Ga-Zn-O in the amorphous phase (Ga:Zn at. ratio 1:5), Zn atom (with a share of the trapped electrons; neighbours O at 1.95 and 1.96 Å; H at 2.00 Å; nearest metal Zn at 2.46 Å; 1.44 Å from the defect) at an O vacancy holding one H (charge -1; as H on metal; the missing O was bonded to 4 Zn; nearest metals Zn at 1.4 Å, Zn at 1.6 Å, Zn at 1.8 Å, Zn at 2.2 Å and Zn at 3.6 Å) | r2SCAN ΔSCF (remark: not checked against measurements; a learned potential made the glass; metals trap two of the electrons, and in HSE06 such forms are almost never as stable as charge +1; without the cell's charged background, about 0.2 eV higher per unit of positive charge) | Zn 2p XPS binding energy shift vs. the mean over Zn atoms in the defect-free film 0.26 eV
amorphous In-Ga-Zn-O (In:Ga:Zn = 3:1:1), Zn atom (neighbours O at 1.88, 1.96 and 1.97 Å; H at 1.68 Å; nearest metal Zn at 2.88 Å; 1.68 Å from the defect) at an O vacancy holding two H (charge 0; as two H on metals; the missing O was bonded to 3 In; nearest metals In at 2.0 Å, In at 2.2 Å, In at 2.5 Å, Zn at 2.6 Å and In at 3.6 Å) | HSE06 ΔSCF on r2SCAN geometries (remark: not checked against measurements; a learned potential made the glass) | Zn 2p XPS binding energy shift vs. the mean over Zn atoms in the defect-free film -0.21 eV
amorphous Ga-Zn oxide (Ga:Zn = 1:1), Zn atom (neighbours O at 1.93, 1.94, 1.96 and 2.33 Å; nearest metal Zn at 2.89 Å; 2.58 Å from the defect) at interstitial H (charge +1; as a hydroxyl; nearest metals Ga at 2.4 Å, Ga at 2.6 Å, Zn at 2.6 Å, Zn at 2.6 Å and Zn at 2.6 Å) | HSE06 ΔSCF on r2SCAN geometries (remark: not checked against measurements; a learned potential made the glass; includes a lasting rearrangement of the glass; without the cell's charged background, about 0.2 eV higher per unit of positive charge) | Zn 2p XPS binding energy shift vs. the mean over Zn atoms in the defect-free film 0.83 eV
amorphous Ga-Zn oxide (Ga:Zn = 5:1), Zn atom (neighbours O at 1.86, 1.94 and 1.95 Å; nearest metal Ga at 3.13 Å; 2.93 Å from the defect) at interstitial H (charge +1; as a hydroxyl; nearest metals Ga at 2.5 Å, Ga at 2.5 Å, Zn at 2.6 Å, Zn at 2.9 Å and Ga at 3.1 Å) | HSE06 ΔSCF on r2SCAN geometries (remark: not checked against measurements; a learned potential made the glass; without the cell's charged background, about 0.2 eV higher per unit of positive charge) | Zn 2p XPS binding energy shift vs. the mean over Zn atoms in the defect-free film 1.05 eV
In-Zn-O in the amorphous phase (In:Zn at. ratio 1:1), metal with a share of the trapped electrons at interstitial H (charge -1; with two electrons trapped on metals) | LAK ΔSCF on r2SCAN geometries (remark: not checked against measurements; a learned potential made the glass; without the cell's charged background, about 0.2 eV higher per unit of positive charge; some sites may ionize in a larger cell; most sites include a lasting rearrangement of the glass; most sites are probably less stable than at charge +1) | Zn 2p XPS binding-energy shift from the element's average in the defect-free film (mean over 6 Zn-occupied sites) -0.08 eV | lowest Zn 2p chemical shift from the mean zinc binding energy in the defect-free film (6 sites where the atom is zinc) -0.47 eV | Zn 2p core-level shift (CLS) from the mean Zn 2p BE of the defect-free film, maximum across the 6 sites that are Zn 0.17 eV
amorphous In-Ga-Zn-O (In:Ga:Zn = 2:1:3), nearest metal to an H on metal at an O vacancy holding one H (charge -1; with two electrons trapped on metals) | r2SCAN ΔSCF (remark: not checked against measurements; a learned potential made the glass; without the cell's charged background, about 0.2 eV higher per unit of positive charge; some sites may ionize in a larger cell; some sites include a lasting rearrangement of the glass; most sites are probably less stable than at charge +1) | Zn 2p XPS binding-energy shift from the element's average in the defect-free film (mean over 5 Zn-occupied sites) 0.36 eV | lowest Zn 2p chemical shift from the mean zinc binding energy in the defect-free film (5 sites where the atom is zinc) -0.06 eV | Zn 2p core-level shift (CLS) from the mean Zn 2p BE of the defect-free film, maximum across the 5 sites that are Zn 0.60 eV
amorphous Al2O3/amorphous InGaZn4O7 heterostructure, Zn atom (bonded to 3 O at 1.86 to 1.95 Å; 3.1 Å from the defect's centre; 1.6 Å into the amorphous InGaZn4O7 from the interface) at an O vacancy with 2 N in place of 2 O beside it (charge +3; spin moment 1 μB; 1.3 Å into the amorphous Al2O3 from the interface) in a stack | HSE06 ΔSCF (remark: atoms' shifts narrowly missed their lab check; one small model of the interface; the mean of any spin-split line; includes a wider rearrangement of the stack; atoms move off their sites) | ΔBE(Zn 2p) vs. the interior mean of defect-free amorphous InGaZn4O7 1.29 eV
amorphous In-Ga-Zn oxide (In:Ga:Zn = 4:2:3), Zn atom (neighbours O at 1.91, 1.96, 1.99 and 2.02 Å; nearest metal Zn at 3.07 Å; 2.67 Å from the defect) at interstitial H (charge +1; as a hydroxyl; nearest metals Zn at 2.5 Å, Zn at 2.7 Å, Zn at 2.8 Å, In at 2.9 Å and Ga at 3.6 Å) | r2SCAN ΔSCF (remark: not checked against measurements; a learned potential made the glass; without the cell's charged background, about 0.2 eV higher per unit of positive charge) | Zn 2p XPS binding energy shift vs. the mean over Zn atoms in the defect-free film 0.41 eV
amorphous InGaZnO4 with a low mass density of 5.24 g cm⁻³, Zn atom (with a share of the trapped electrons; neighbours O at 1.90, 1.98 and 2.20 Å; nearest metal Ga at 2.51 Å; 1.75 Å from the defect) at an O vacancy (charge 0; the missing O was bonded to 1 Ga and 3 Zn; nearest metals Ga at 1.6 Å, Zn at 1.7 Å, Zn at 2.5 Å, Zn at 2.6 Å and Zn at 3.7 Å) | HSE06 ΔSCF on r2SCAN geometries (remark: not checked against measurements; a learned potential made the glass) | Zn 2p XPS binding energy shift vs. the mean over Zn atoms in the defect-free film -0.20 eV
amorphous In-Ga-Zn-O (In:Ga:Zn = 1:2:1), Zn atom (neighbours O at 1.92, 2.04 and 2.05 Å; H at 1.61 Å; nearest metal Ga at 3.00 Å; 1.61 Å from the defect) at interstitial H (charge -1; as H on metal; nearest metals Zn at 1.6 Å, In at 2.2 Å, Ga at 2.2 Å, Ga at 3.3 Å and Zn at 3.6 Å) | LAK ΔSCF on r2SCAN geometries (remark: not checked against measurements; a learned potential made the glass; usually not the lowest form at this charge; includes a lasting rearrangement of the glass; without the cell's charged background, about 0.2 eV higher per unit of positive charge) | Zn 2p XPS binding energy shift vs. the mean over Zn atoms in the defect-free film -0.11 eV
amorphous In-Ga-Zn-O (In:Ga:Zn = 2:1:1), Zn atom (neighbours O at 1.92, 1.93, 2.01 and 2.02 Å; nearest metal Zn at 2.83 Å; 2.23 Å from the defect) at interstitial H (charge +1; as a hydroxyl; nearest metals Zn at 2.2 Å, Ga at 2.4 Å, Zn at 2.4 Å, In at 2.6 Å and In at 2.8 Å) | HSE06 ΔSCF on r2SCAN geometries (remark: not checked against measurements; a learned potential made the glass; without the cell's charged background, about 0.2 eV higher per unit of positive charge) | Zn 2p XPS binding energy shift vs. the mean over Zn atoms in the defect-free film 0.25 eV
amorphous In-Ga-Zn oxide (In:Ga:Zn = 5:1:6), Zn atom (neighbours O at 1.94, 1.95, 1.97 and 2.00 Å; nearest metal Zn at 2.85 Å; 3.74 Å from the defect) at interstitial H (charge +1; as a hydroxyl; nearest metals Zn at 2.5 Å, Zn at 2.6 Å, In at 2.7 Å, In at 3.0 Å and Zn at 3.3 Å) | HSE06 ΔSCF on r2SCAN geometries (remark: not checked against measurements; a learned potential made the glass; without the cell's charged background, about 0.2 eV higher per unit of positive charge) | Zn 2p XPS binding energy shift vs. the mean over Zn atoms in the defect-free film -0.58 eV
amorphous In-Ga-Zn oxide (In:Ga:Zn = 3:1:2), Zn atom (neighbours O at 1.93, 1.98 and 2.01 Å; H at 1.68 Å; nearest metal In at 2.98 Å; 1.68 Å from the defect) at interstitial H (charge -1; as H on metal; nearest metals Zn at 1.7 Å, In at 1.9 Å, Ga at 2.4 Å, Zn at 3.2 Å and In at 3.3 Å) | HSE06 ΔSCF on r2SCAN geometries (remark: not checked against measurements; a learned potential made the glass; usually not the lowest form at this charge; without the cell's charged background, about 0.2 eV higher per unit of positive charge) | Zn 2p XPS binding energy shift vs. the mean over Zn atoms in the defect-free film -0.07 eV
amorphous In-Ga-Zn oxide (In:Ga:Zn = 1:1:4), Zn atom (neighbours O at 1.91, 1.96 and 2.02 Å; H at 1.65 Å; nearest metal Zn at 3.01 Å; 1.65 Å from the defect) at an O vacancy holding two H (charge 0; as two H on metals; the missing O was bonded to 4 Zn; nearest metals Zn at 1.9 Å, Zn at 2.0 Å, Zn at 2.1 Å, Zn at 2.1 Å and Zn at 3.7 Å) | r2SCAN ΔSCF (remark: not checked against measurements; a learned potential made the glass; includes a lasting rearrangement of the glass) | Zn 2p XPS binding energy shift vs. the mean over Zn atoms in the defect-free film -0.18 eV
amorphous Al2O3 on amorphous In3GaZn2O8, Zn atom (bonded to 4 O at 1.92 to 2.02 Å; 2.5 Å from the defect's centre; 0.4 Å into the amorphous In3GaZn2O8 from the interface) at an O vacancy with added NH (charge +3; spin moment 1 μB; 1.0 Å into the amorphous In3GaZn2O8 from the interface) in a stack | r2SCAN ΔSCF on HSE06 geometries (remark: atoms' shifts narrowly missed their lab check; one small model of the interface; the mean of any spin-split line; includes a wider rearrangement of the stack; atoms move off their sites) | change in the same atom's Zn 2p binding energy on introducing the defect 0.98 eV
amorphous In-Ga-Zn oxide (In:Ga:Zn = 1:3:6), Zn atom (with a share of the trapped electrons; neighbours O at 1.93 and 1.98 Å; nearest metal Zn at 2.47 Å; 1.63 Å from the defect) at an O vacancy holding one H (charge -1; as H on metal; the missing O was bonded to 1 Ga and 3 Zn; nearest metals Zn at 1.4 Å, Zn at 1.4 Å, Zn at 1.6 Å, Zn at 3.4 Å and Zn at 3.4 Å) | r2SCAN ΔSCF (remark: not checked against measurements; a learned potential made the glass; metals trap two of the electrons, and in HSE06 such forms are almost never as stable as charge +1; without the cell's charged background, about 0.2 eV higher per unit of positive charge) | Zn 2p XPS binding energy shift vs. the mean over Zn atoms in the defect-free film 0.14 eV
amorphous In-Ga-Zn-O (In:Ga:Zn = 1:3:2), Zn atom (neighbours O at 1.96, 1.97, 1.98 and 2.04 Å; nearest metal Zn at 3.08 Å), defect-free, quenched sample 7 | r2SCAN ΔSCF (remark: not checked against measurements; a learned potential made the glass) | Zn 2p XPS binding energy shift vs. the mean over Zn atoms in the defect-free film -0.01 eV
amorphous In-Ga-Zn-O (In:Ga:Zn = 5:1:3), Zn atom (neighbours O at 1.98, 1.99 and 1.99 Å; H at 1.63 Å; nearest metal Zn at 2.86 Å; 1.63 Å from the defect) at interstitial H (charge -1; as H on metal; nearest metals Zn at 1.6 Å, Zn at 1.7 Å, Zn at 2.9 Å, In at 2.9 Å and Ga at 3.0 Å) | HSE06 ΔSCF on r2SCAN geometries (remark: not checked against measurements; a learned potential made the glass; usually not the lowest form at this charge; without the cell's charged background, about 0.2 eV higher per unit of positive charge) | Zn 2p XPS binding energy shift vs. the mean over Zn atoms in the defect-free film -0.16 eV
amorphous In-Ga-Zn-O (In:Ga:Zn = 2:1:2), Zn atom (neighbours O at 2.02, 2.03 and 2.06 Å; H at 1.63 Å; nearest metal Zn at 2.97 Å; 1.63 Å from the defect) at interstitial H (charge -1; as H on metal; nearest metals Zn at 1.6 Å, Ga at 1.8 Å, In at 3.0 Å, Zn at 3.5 Å and In at 3.5 Å) | r2SCAN ΔSCF (remark: not checked against measurements; a learned potential made the glass; usually not the lowest form at this charge; includes a lasting rearrangement of the glass; without the cell's charged background, about 0.2 eV higher per unit of positive charge) | Zn 2p XPS binding energy shift vs. the mean over Zn atoms in the defect-free film 0.35 eV
wurtzite ZnO in P63mc, P on Zn's site, charge +3, atom: Zn with 4 O at 1.92 to 2.26 Å, 3.3 Å from the defect | PBEsol ΔSCF on r2SCAN geometries (remark: such values missed their lab check, which had only other elements) | Zn 2p core-level shift relative to the perfect crystal 1.53 eV
In-Zn-O in the amorphous phase (In:Zn at. ratio 1:5), Zn atom (with a share of the trapped electrons; neighbours O at 1.92 and 2.03 Å; H at 2.01 Å; nearest metal Zn at 2.44 Å; 2.01 Å from the defect) at an O vacancy holding one H (charge -1; as H on metal; the missing O was bonded to 4 Zn; nearest metals Zn at 1.8 Å, Zn at 1.9 Å, Zn at 2.1 Å, Zn at 2.7 Å and Zn at 3.1 Å) | r2SCAN ΔSCF (remark: not checked against measurements; a learned potential made the glass; it may ionize in a larger cell; metals trap two of the electrons, and in HSE06 such forms are almost never as stable as charge +1; without the cell's charged background, about 0.2 eV higher per unit of positive charge) | Zn 2p XPS binding energy shift vs. the mean over Zn atoms in the defect-free film 0.36 eV
amorphous In-Ga-Zn oxide (In:Ga:Zn = 1:1:2), Zn atom (neighbours O at 1.91, 1.95, 2.00 and 2.05 Å; nearest metal Zn at 3.00 Å), defect-free, quenched sample 5 | LAK ΔSCF on r2SCAN geometries (remark: not checked against measurements; a learned potential made the glass) | Zn 2p XPS binding energy shift vs. the mean over Zn atoms in the defect-free film -0.24 eV
amorphous Ga-Zn oxide (Ga:Zn = 2:1), Zn atom (neighbours O at 2.03, 2.06, 2.08, 2.11 and 2.26 Å; nearest metal Zn at 2.98 Å), defect-free, quenched sample 2 | LAK ΔSCF on r2SCAN geometries (remark: not checked against measurements; a learned potential made the glass) | Zn 2p XPS binding energy shift vs. the mean over Zn atoms in the defect-free film -0.10 eV
amorphous Al2O3/amorphous InGa3Zn2O8 heterostructure, Zn atom (bonded to 4 O at 1.87 to 2.26 Å; 2.3 Å from the defect's centre; 0.8 Å into the amorphous InGa3Zn2O8 from the interface) at a Ga vacancy with added 2 H (charge -1; 2.4 Å into the amorphous InGa3Zn2O8 from the interface) in a stack | HSE06 ΔSCF (remark: atoms' shifts narrowly missed their lab check; one small model of the interface; includes a wider rearrangement of the stack) | change in the same atom's Zn 2p binding energy on introducing the defect -0.49 eV
In-Zn-O in the amorphous phase (In:Zn at. ratio 1:3), Zn atom (with a share of the trapped electrons; neighbours O at 1.93 and 2.04 Å; nearest metal Zn at 2.48 Å; 2.03 Å from the defect) at an O vacancy holding one H (charge -1; as H on metal; the missing O was bonded to 1 In and 3 Zn; nearest metals Zn at 1.9 Å, Zn at 2.0 Å, Zn at 2.1 Å, In at 2.1 Å and Zn at 3.0 Å) | HSE06 ΔSCF on r2SCAN geometries (remark: not checked against measurements; a learned potential made the glass; it may ionize in a larger cell; metals trap two of the electrons, and in HSE06 such forms are almost never as stable as charge +1; without the cell's charged background, about 0.2 eV higher per unit of positive charge) | Zn 2p XPS binding energy shift vs. the mean over Zn atoms in the defect-free film 0.41 eV
amorphous HfO2/amorphous InGaZn4O7 heterostructure, Zn atom (bonded to 4 O at 1.94 to 2.05 Å; 5.9 Å into the amorphous InGaZn4O7 from the interface) in a stack | PBEsol ΔSCF on HSE06 geometries (remark: atoms' shifts narrowly missed their lab check; one small model of the interface) | ΔBE(Zn 2p) vs. the amorphous InGaZn4O7 interior mean 0.02 eV | initial-state shift ΔEB of the Zn 2p level relative to its mean in the interior of the amorphous InGaZn4O7 0.11 eV | final-state screening component of the Zn 2p XPS shift from the mean line in the bulk-like region of the amorphous InGaZn4O7 -0.09 eV